Computed values

With BEEF-vdW, we obtain for the (11-20) surface of SrGeF6 (R-3m) (7.1 Å film) (remark: doubtful: it includes the strain energy of another functional's geometry) a surface energy γ of 0.21 J/m2.
With PBEsol, we obtain for the BaIrSbO₆(112̄0) surface (P312) (5.3 Å film) a surface energy γ of 0.82 J/m2.
With r²SCAN, we obtain for the IrAl₆Si₂(101̄0) surface (P6̄2m) (5.8 Å film) a surface energy γ of 0.93 J/m2.
With HSE06, we obtain for the rubidium hydrosulfide(112̄0) surface (R3m) (10.3 Å film) a surface energy γ of 0.18 J/m2.
Calculations on the B₂PSb(112̄0) surface (R3m) (5.2 Å film) with PBEsol yield a surface energy γ of 1.31 J/m2.
With AM05, we obtain for the Co₅Pd(110) surface (P4/mmm) (5.4 Å film) (remark: doubtful: it includes the strain energy of another functional's geometry) a surface energy γ of 2.81 J/m2.
With r²SCAN, we obtain for the Ti₄CO₅(100) surface (C2/m) (18.3 Å film) a surface energy γ of 0.81 J/m2.
With MACE-MPA-0 (machine-learned potential), we obtain for the TiAlV₂C₄(010) surface (C2/m) (7.4 Å film) a surface energy γ of 2.31 J/m2.
With PBEsol, we obtain for the Nb₄Pt(100) surface (C2/m) (6.6 Å film) a surface energy γ of 3.47 J/m2.
Calculations on the (010) surface of Pb4SSe3 (C2/m) (4.3 Å film) with PET-MAD-S 1.6 (machine-learned potential) yield a surface energy γ of 0.22 J/m2.
Calculations on the (001) surface of ZrRuIn (Cmcm) (11.0 Å film) with WC (remark: doubtful: it includes the strain energy of another functional's geometry) yield a surface energy γ of 1.80 J/m2.
With r²SCAN, we obtain for the Li₂InSbSe₄(100) surface (I4̄m2) (5.6 Å film) a surface energy γ of 0.15 J/m2.
Calculations on the (110) surface of TiPd (P4/mmm) (3.9 Å film) with MACE-MPA-0 (machine-learned potential) yield a surface energy γ of 1.74 J/m2.
With MACE-MPA-0 (machine-learned potential), we obtain for the Cd₃SSe₂(010) surface (Cc) (19.1 Å film) a surface energy γ of 0.29 J/m2.
Calculations on the ZrTi₅(101̄0) surface (P6̄2m) (13.3 Å film) with PET-OMAD-S (machine-learned potential) yield a surface energy γ of 2.07 J/m2.
Calculations on the SnTe₃(100) surface (P4/nmm) (8.8 Å film) with HSE06 (remark: doubtful: it includes the strain energy of another functional's geometry) yield a surface energy γ of 0.16 J/m2.
Calculations on the V₃Rh₂Pt(110) surface (P4/mmm) (5.7 Å film) with PET-MAD-S 1.6 (machine-learned potential) yield a surface energy γ of 2.79 J/m2.
With r²SCAN, we obtain for the TlSe-type In₀.₅Ga₀.₅Te(100) surface (I4/mcm) (4.1 Å film) a surface energy γ of 0.23 J/m2.
With MS2, we obtain for the Pb₃Sn₃SeTe₅(110) surface (P2/m) (7.7 Å film) (remark: doubtful: it includes the strain energy of another functional's geometry) a surface energy γ of 0.36 J/m2.
With r2SCAN+SOC, we obtain for the Sc₂AgGa(110) surface (P4/mmm) (11.7 Å film) a surface energy γ of 1.28 J/m2.
With HSE06, we obtain for the (100) surface of SrYSe2F (P4/nmm) (8.1 Å film) a surface energy γ of 0.61 J/m2.
Calculations on the Fe₃PdNi₆(100) surface (P2₁/m) (12.6 Å film) with EAM (force field) yield a surface energy γ of 1.84 J/m2.
Calculations on the Sr₂Cu₂ZnO₂S₂(100) surface (I4/mmm) (4.0 Å film) with r²SCAN yield a surface energy γ of 0.84 J/m2.
With r²SCAN, we obtain for the ordered In₀.₆Ga₀.₄Te(110) surface (I4/mmm) (6.1 Å film) a surface energy γ of 0.14 J/m2.
With HISS+SOC, we obtain for the (0001) surface of Ir2CoAl4 (R-3m) (6.6 Å film) (remark: doubtful: it includes the strain energy of another functional's geometry) a surface energy γ of 1.72 J/m2.
With HSE03+SOC, we obtain for the Cs₂NaVO₄(010) surface (P2₁/m) (12.3 Å film) (remark: doubtful: it includes the strain energy of another functional's geometry) a surface energy γ of 0.29 J/m2.
Calculations on the KInSbH(112̄0) surface (R3m) (13.6 Å film) with r²SCAN yield a surface energy γ of 0.39 J/m2.
Calculations on the (010) surface of Sr2CdSb2 (Cmc21) (8.8 Å film) with MS0 (remark: doubtful: it includes the strain energy of another functional's geometry) yield a surface energy γ of 0.57 J/m2.
Calculations on the (010) surface of Ta5W (Cmmm) (13.9 Å film) with HSE06 (remark: doubtful: it includes the strain energy of another functional's geometry) yield a surface energy γ of 2.71 J/m2.
With PBEsol, we obtain for the ZrPd₂Sb(101̄0) surface (P6₃/mmc) (3.8 Å film) a surface energy γ of 1.83 J/m2.
Calculations on the Cu₆Zn₅Ge(001) surface (P2/m) (6.4 Å film) with HSE06 (remark: doubtful: it includes the strain energy of another functional's geometry) yield a surface energy γ of 0.99 J/m2.
Calculations on the (11-20) surface of BeHgS2 (R3m) (7.5 Å film) with LDA+SOC (remark: doubtful: it includes the strain energy of another functional's geometry) yield a surface energy γ of 0.30 J/m2.